Within DFT-PBEsol, a neutral Ga vacancy in LiAg2Ga [Fm-3m] (32-atom cell, from the pure elements) is found to have a formation energy E_f of 1.57 eV.
Within DFT-PBEsol, CoNiPt2 [No. 139] is found to have a total magnetic moment per atom of 0.81 μ_B/atom.
Within DFT-PBE, the (001) surface of NbPdSi [Pnma] (11.2 Å film) is found to have a density of states N(E) averaged over approximately EF ± 0.2 eV of 0.700 states/eV per atom.
The point defect Pd(Ir) in fcc iridium [No. 225] (on 1 of 27 sublattice sites) was studied in LDA (VWN), where its density of states N(E) averaged over approximately EF ± 0.4 eV equals 0.976 states/eV per atom.
Within DFT-PBE, a (010)-oriented surface of Sr2PbO4-type dicadmium stannate (5.0 Å thin film) is found to have a conduction band minimum below the vacuum level of 4.74 eV.
Within DFT-PBE, a (100)-oriented surface of Mn2HgS3 [No. 44] (4.1 Å thin film) is found to have a surface energy σ of 0.31 J m-2.
Se substituting for P in B4P3N [P-43m] (1 in 12) was studied in DFT-r2SCAN (remark: doubtful: it includes the strain energy of another functional's geometry), where its ΔE_sub equals 2.38 eV.
ordered GaTe0.5Se0.5 [No. 160] was studied in PBE+D3(BJ), where its lattice parameter a equals 3.936 Å, its lattice constant c equals 24.16 Å, its crystal density equals 5.318 g cm⁻³, its average nearest-neighbor distance equals 2.512 Å and its average layer-to-layer distance equals 8.053 Å.
Within PBE+D3(BJ), a free-standing 2D crystal of ordered Cd0.5Zn0.5PS3 [No. 5] (2L) is found to have an average nearest-neighbor distance of 2.160 Å, a distance between the outermost atomic planes of 9.793 Å and an average layer-to-layer distance of 6.470 Å.
Within DFT (LDA), the point defect Cl(S) (site 5 of 6) in HfNbSnS6 [No. 156] (on 1 of 24 sublattice sites) (remark: doubtful: it includes the strain energy of another functional's geometry) is found to have a ΔE_sub of -0.74 eV.
Within AM05, the (11-20) surface of CuPt-ordered InGaSb2 [R3m] (9.1 Å film) is found to have a conduction band minimum below the vacuum level of 3.73 eV.
Within r2SCAN+rVV10, K2PbP3 [No. 166] (remark: doubtful) is found to have a density of states N(E) averaged over approximately EF ± 0.4 eV of 0.303 states/eV per atom.